Computed values

| Crystal | Symmetry | Theory | Result |
|---|---|---|---|
| BaFeMo2O8 | C2/m | r²SCAN+U | effective density of valence states at 300 K 9e+20 per cm³; distance to the next valence band of its spin 2.37 eV; distance to the valence top of the other spin 1.51 eV |
| K2Na2IO6 | C2/m | r²SCAN | effective density of valence states at 300 K 1.5e+21 per cm³; distance to the next valence band of its spin 0.00 eV; distance to the valence top of the other spin 0.11 eV |
| CaCuMg14O16 | P4/mmm | r²SCAN | effective density of valence states at 300 K 2.7e+20 per cm³; distance to the next valence band of its spin 1.47 eV; distance to the valence top of the other spin 0.42 eV |
| PdRhGeO6 | P42nm | r²SCAN | effective density of valence states at 300 K 2.1e+20 per cm³; distance to the next valence band of its spin 0.00 eV; distance to the valence top of the other spin 0.15 eV |
| NaLiUCl6 | P-31c | r²SCAN+U | effective density of valence states at 300 K 1.4e+21 per cm³; distance to the next valence band of its spin 0.00 eV; distance to the valence top of the other spin 1.45 eV |
| BaBeNpS4 | P2_1/m | r²SCAN | effective density of valence states at 300 K 1.5e+19 per cm³; distance to the next valence band of its spin 0.03 eV; distance to the valence top of the other spin 0.05 eV |
| AgNiGaF6 | P-31c | r²SCAN+U | effective density of valence states at 300 K 1.3e+21 per cm³; distance to the next valence band of its spin 0.00 eV; distance to the valence top of the other spin 0.03 eV |
| Ba2PtPuO6 | C2/m | r²SCAN | effective density of valence states at 300 K 4.5e+19 per cm³; distance to the next valence band of its spin 0.52 eV; distance to the valence top of the other spin 0.24 eV |
| LiCrV2O7 | C2 | r²SCAN+U | effective density of valence states at 300 K 9e+19 per cm³; distance to the next valence band of its spin 0.11 eV; distance to the valence top of the other spin 1.22 eV |
| La2MgIrO6 | P21/c | r²SCAN | effective density of valence states at 300 K 1.7e+20 per cm³; distance to the next valence band of its spin 0.00 eV; distance to the valence top of the other spin 0.14 eV |
| BaVO(H2PO4)(PO4)·H2O | P21/c | r²SCAN+U | effective density of valence states at 300 K 5.2e+20 per cm³; distance to the next valence band of its spin 0.00 eV; distance to the valence top of the other spin 1.52 eV |
| ZrVO4 | I41/a | r²SCAN+U | effective density of valence states at 300 K 6.5e+19 per cm³; distance to the next valence band of its spin 0.47 eV; distance to the valence top of the other spin 2.12 eV |
| Cs2VSe3 | Cmcm | r²SCAN+rVV10 | effective density of valence states at 300 K 1.3e+21 per cm³; distance to the next valence band of its spin 0.00 eV; distance to the valence top of the other spin 0.11 eV |
| LiNpSn2Br8 | P2/m | r²SCAN+rVV10 | effective density of valence states at 300 K 1.6e+20 per cm³; distance to the next valence band of its spin 0.06 eV; distance to the valence top of the other spin 0.75 eV |
| Ba4NpS6 | R-3c | r²SCAN+rVV10 | effective density of valence states at 300 K 4.5e+19 per cm³; distance to the next valence band of its spin 0.06 eV; distance to the valence top of the other spin 0.73 eV |
| CdMnO3 | R-3 | r²SCAN+U | effective density of valence states at 300 K 4e+20 per cm³; distance to the next valence band of its spin 0.20 eV; distance to the valence top of the other spin 0.55 eV |
| Co2(OH)3Br | C2/m | r²SCAN+U | effective density of valence states at 300 K 4.8e+19 per cm³; distance to the next valence band of its spin 0.34 eV; distance to the valence top of the other spin 0.41 eV |
| Na4LiPu3O12 | Im-3m | r²SCAN | effective density of valence states at 300 K 2e+20 per cm³; distance to the next valence band of its spin 0.00 eV; distance to the valence top of the other spin 1.08 eV |
| NaTl2CrF6 | Fm-3m | r²SCAN+U | effective density of valence states at 300 K 4.2e+20 per cm³; distance to the next valence band of its spin 0.00 eV; distance to the valence top of the other spin 0.84 eV |
| CaZnV2O6 | P-1 | r²SCAN+U | effective density of valence states at 300 K 2.4e+20 per cm³; distance to the next valence band of its spin 0.01 eV; distance to the valence top of the other spin 2.28 eV |
| AgCu(SO4)2 | R-3 | r²SCAN | effective density of valence states at 300 K 4.9e+20 per cm³; distance to the next valence band of its spin 0.00 eV; distance to the valence top of the other spin 0.06 eV |
| CsCdFe2Cl8 | P-1 | r²SCAN+U+rVV10 | effective density of valence states at 300 K 4.6e+20 per cm³; distance to the next valence band of its spin 0.00 eV; distance to the valence top of the other spin 1.06 eV |
| Bi2NiMnO6 | C2/c | r²SCAN+U | effective density of valence states at 300 K 1e+20 per cm³; distance to the next valence band of its spin 0.00 eV; distance to the valence top of the other spin 0.08 eV |
| MgCoO(PO4) | P-1 | r²SCAN+U | effective density of valence states at 300 K 3.4e+19 per cm³; distance to the next valence band of its spin 0.67 eV; distance to the valence top of the other spin 0.20 eV |
| CsCeVS4 | P2_1/m | r²SCAN+rVV10 | effective density of valence states at 300 K 3.2e+20 per cm³; distance to the next valence band of its spin 0.00 eV; distance to the valence top of the other spin 1.73 eV |
| Cu12Mo3O16(SO4)5 | Pm | r²SCAN | effective density of valence states at 300 K 2.3e+20 per cm³; distance to the next valence band of its spin 0.01 eV; distance to the valence top of the other spin 0.05 eV |
| BaMn2F6 | P-31m | r²SCAN+U | effective density of valence states at 300 K 7.6e+20 per cm³; distance to the next valence band of its spin 0.08 eV |
| BaIr2F12 | P-1 | r²SCAN+rVV10 | effective density of valence states at 300 K 2.2e+21 per cm³; distance to the next valence band of its spin 0.45 eV |
| Pa2VO6 | Pnnm | r²SCAN | effective density of valence states at 300 K 6.4e+20 per cm³; distance to the next valence band of its spin 0.00 eV; distance to the valence top of the other spin 2.83 eV |